Computed values

γ-HAlO2 (space group Cmc21), neutral Al vacancy defect, vs. pure elements, 32 atoms/cell by vdW-DF-C09 (remark: doubtful: it includes the strain energy of another functional's geometry) -> formation energy E_f 12.7 eV
CuIn5O8 (space group F-43m), neutral In vacancy defect (4-fold site), vs. pure elements, 28 atoms/cell by MACE-MPA-0 (machine-learned potential) -> formation energy E_f 3.9 eV
Ge5Si2C (space group P3m1), neutral Si vacancy (next to 4 Ge), under -0.5% of biaxial strain in the (0001) plane (on the ordered crystal's own axes), 32-atom cell, from the pure elements by LDA -> formation energy E_f 1.6 eV
HfZrSi2O8 (space group I-4m2), neutral Si vacancy defect (site 1 of 2), vs. pure elements, 36 atoms/cell by PBEsol -> formation energy E_f 15.3 eV
GaSc3O6 (space group R-3), neutral Sc-on-Ga antisite, vs. pure elements, 40 atoms/cell by r2SCAN -> formation energy E_f -4.5 eV
CaHfNi2C2 (space group P-4m2), neutral Ni-on-C antisite, vs. pure elements, 24 atoms/cell by SevenNet-l3i5 (machine-learned potential) -> formation energy E_f 2.6 eV
Hf2Zr2CN3 (space group R-3m), neutral Zr vacancy defect, vs. pure elements, 32 atoms/cell by r2SCAN (remark: doubtful) -> formation energy E_f 2.9 eV
ordered Hf0.5Zr0.5W2 (space group F-43m), neutral W vacancy defect, vs. pure elements, 24 atoms/cell by SevenNet-0 (machine-learned potential) -> formation energy E_f 2.8 eV